Simulation summary

compound & space group & system & theory & remark & result \\
\hline
Y4ScP5 & I4/m & neutral P interstitial, 30-atom cell & PBEsol & - & density of electronic states g(E) within roughly 0.4 eV on either side of the Fermi level 0.207 states/eV per atom \\
dimanganese boride(100) slab & #140 & 5.0 Å film & LDA & doubtful & density of electronic states g(E) within roughly 0.2 eV on either side of the Fermi level 0.963 states/eV per atom; DOS spin polarization near E_F 5.36 %; largest local magnetic moment (spin contribution) 3.251 μB \\